* Hf2S3Te, sheet: optB88-vdW (remark: doubtful) ionisation energy 5.29 eV
* Fe4SiGe3 (space group Im-3m): DFT-PBEsol bulk modulus K 222 GPa
* Ti4CrCN4 (space group C2/m, monoclinic): DFT-r2SCAN (remark: not the ground state) DOS spin polarization near EF 6.61 %, largest local magnetic moment (spin contribution) 2.386 Bohr magnetons
* Ta6MoC7 (space group C2/m), neutral C vacancy (site 3 of 4), 42-atom cell: DFT-r2SCAN density of states within about 0.4 eV of the Fermi energy 0.323 states/eV per atom
* PtSbTe (space group P213), (001) surface, 9.8 Å film: DFT-HSE06 (remark: doubtful: it includes the strain energy of another functional's geometry) E_surf 0.37 J m-2
* InAl4P3As2 (space group Imm2): TASK theoretical E_gap 2.46 eV
* trirutile magnesium tantalate, Ru atom occupying a Ta lattice site, 1 in 8: DFT-r2SCAN substitution energy E_sub 7.57 eV
* Cd7ZnS8 (space group Amm2), Ga substituting for Cd (site 2 of 5), 1 in 14: SevenNet-0 (machine-learned potential) substitution energy E_sub -0.26 eV
* NbMnAu2 (space group P4/mmm, tetragonal), neutral antisite Au on the Mn sublattice, 32-atom cell, from the pure elements: DFT-r2SCAN (remark: doubtful: it includes the strain energy of another functional's geometry) formation energy E_f 0.43 eV
* Ta5Nb3Co8 (space group Cm, monoclinic): MACE-MPA-0 (machine-learned potential) volume per atom 14.3 Å^3/atom
* Ba2LuInSe5 (space group P21, monoclinic), neutral In vacancy, 36-atom cell: N12 net magnetic moment of the simulation cell (spin only) 1.001 Bohr magnetons, largest local magnetic moment (spin contribution) 0.299 Bohr magnetons
* Ba2SrBi2 (space group P-3m1, trigonal): DFT-PBEsol (remark: doubtful: the gap is so narrow that the bands may be crossed or inverted) theoretical E_gap 0.11 eV
* Sr2Na4SeS3 (space group Cm): RPA@r²SCAN (remark: doubtful: it includes the strain energy of another functional's geometry) ΔEf -1.79 eV/atom
* RbScTl2I6 (space group R3), Mg substituting for Tl (site 1 of 2), 1 in 6: r²SCAN+rVV10 net magnetic moment of the simulation cell (spin only) 1 Bohr magnetons, largest local magnetic moment (spin contribution) 0.561 Bohr magnetons
* Al3N2As (space group P3m1, trigonal), neutral N vacancy (site 3 of 4), 36-atom cell, from the pure elements: PET-MAD-S 1.6 (machine-learned potential) formation energy E_f 5.32 eV
* Y15PbN16 (space group Im-3m, cubic): DFT-PBEsol (remark: doubtful) largest local magnetic moment (spin contribution) 0.038 Bohr magnetons